Formula & Symmetry & Method & Remark & Result \\
\hline
orthorhombic LaCe2Pd4Ge2Si2 & Immm & r²SCAN & - & mean Bader effective charge QB of La 1.57 e; mean Bader effective charge QB of Ce 1.60 e; mean Bader effective charge QB of Pd -0.93 e; mean Bader effective charge QB of Ge -0.76 e; mean Bader effective charge QB of Si 0.25 e \\
tetragonal KPN2 & I-42d & r²SCAN & - & electron effective mass mn* (density of states) 1.3 m_0; effective conduction band density of states (300 K) 3.8e+19 cm⁻³; CB1–CB2 separation 0.46 eV; hole mass 1.1 m_0; m*_DOS,h 1.7 m_0; effective valence band density of states (300 K) 5.6e+19 cm⁻³ \\
tetragonal Cu2MnTiS4 & I-42m & r²SCAN & - & main component Vzz of the EFG tensor at S -1.45 ×10²¹ V/m²; S quadrupolar asymmetry parameter ηQ 0.62; unsigned quadrupole coupling constant (QCC) of S 2.43 MHz; maximum sulfur nuclear quadrupole resonance (NQR) frequency 1.29 MHz \\
Li2PO2N & Cmc21 & HSE & - & calculated minimum direct energy gap 7.61 eV; calculated E_gap with SO coupling 7.57 eV \\
monoclinic CuScSnS3 & P21/m & r2SCAN shifted to the HSE06 gap & - & calculated onset–gap separation (E_onset − E_gap) 0.46 eV; direct absorption onset at α = 10 μm⁻¹ 2.65 eV; coefficient of direct absorption for 589 nm light 0.45 per μm; ideal solar cell efficiency η (thickness L = 0.5 μm, direct absorption) 15.6 % \\
rhombohedral K7BaLu2B15O30 & R32 & r²SCAN & - & bulk-to-shear modulus ratio 3.76; longitudinal wave velocity 5.10 km s⁻¹; transverse acoustic velocity 2.26 km s⁻¹; average elastic wave velocity vm 2.55 km s⁻¹; θD 316 K; minimum lattice contribution to the thermal conductivity 0.93 W/mK \\
hexagonal BaAgBi & P63/mmc & r2SCAN+rVV10 & - & elastic constant C11 95.4 GPa; elastic constant C12 34.0 GPa; elastic constant C13 21.0 GPa; elastic constant C33 48.4 GPa; elastic constant C44 24.5 GPa \\
orthorhombic La2YBi3 & Immm & r2SCAN+rVV10 & - & interband ε2 at 0.5 eV 1.7; interband ε2 at 0.75 eV 8.4; interband ε2 at 1 eV 13; interband ε2 at 1.25 eV 14; interband ε2 at 1.5 eV 12; interband ε2 at 2 eV 11 \\
Fr2TiTe3O12 & R-3m & r2SCAN + spin-orbit coupling & - & spin splitting ΔEVB 0.00 meV; linear spin-splitting coefficient for holes 0.00 eV Å; conduction-band spin splitting Δc 0.00 meV; linear spin-splitting coefficient of the conduction band 0.00 eV Å \\
rhombohedral HgMnCl6 & R-3m & r2SCAN+U+rVV10 & - & electron effective mass in the ab plane 4.0 m_0; electron mass parallel to the c-axis 21 m_0 \\
rhombohedral Na4HoSc3Se8 & R-3m & r2SCAN shifted to the HSE06 gap & - & long-wavelength refractive index 2.45; ε_inf 6.02; refractive index n (λ = 589 nm) 2.67; zero-frequency electronic birefringence Δn(0) 0.185; 589 nm birefringence 0.283; direct absorption onset at α = 1 μm⁻¹ 3.01 eV \\
triclinic C10H10BCl3CuF4N2S2 & P-1 & r2SCAN+rVV10 & - & mean Bader effective charge QB of Cl -0.60 e; mean Bader effective charge QB of F -0.86 e \\
La2NiSi & Amm2 & r²SCAN & - & resistivity × MFP, worst axis 45.3 ×10⁻¹⁶ Ω m² \\
BaNi2P4 & Fddd & r²SCAN & - & absorption cross section per unit volume of a small sphere in water from 400 to 700 nm 14 μm²/μm³; absorption cross section per unit volume of a small sphere in water from 700 to 1350 nm 7.3 μm²/μm³ \\
monoclinic N2TeS2 & C2/m & r2SCAN+rVV10 & - & 3p orbital population per S atom (occupied states) 4.4; centre of gravity of the occupied S 3p states with respect to the top of the valence band -2.44 eV \\
orthorhombic TiRh6Al5 & Cmmm & r²SCAN & - & interband ε2 at 0.5 eV 39; interband ε2 at 0.75 eV 23; interband ε2 at 1 eV 20; interband ε2 at 1.25 eV 18; interband ε2 at 1.5 eV 16; interband ε2 at 2 eV 13 \\
HfAgAuZn & F-43m & r²SCAN & - & ΔHf -0.24 eV atom⁻¹ \\
CsPuF5 & C2/c & r²SCAN & - & me* 19.00 m_0 \\
orthorhombic ordered K2.5Na0.5OBr & Amm2 & r2SCAN+rVV10 & - & m*h,a 1.2 m_0; mh* (∥ c) 2.1 m_0; effective hole mass parallel to b 44 m_0 \\
Ba5Bi2O9(O2) & C2 & r²SCAN & - & E(VB) − E(VB−1) 0.00 eV \\
monoclinic SrCaCdO2Cl2 & Cm & r²SCAN & - & V/N 20.8 A^3/atom \\
tetragonal ordered HfTa0.5Nb2.5 & I4/mmm & r²SCAN & - & mean Hf Bader volume 18.0 Å3; mean Ta Bader volume 19.2 Å3; mean Nb Bader volume 19.5 Å3 \\
tetragonal V4SiSb2 & I4/mcm & r²SCAN & With all its spins parallel, the crystal lies 89 meV per spin above this order in r2SCAN, which is far less than in the model. So its spins don't follow the model, and none of these values can be relied on & MFA critical temperature Tc 1300 K; Weiss temperature θW -1670 K; magnon bandwidth 513 meV; spin-wave velocity vsw (maximum) 160 km s⁻¹ \\
monoclinic Ag3Sc(AsO4)2 & C2/m & HSE & - & calculated band-gap energy 2.64 eV \\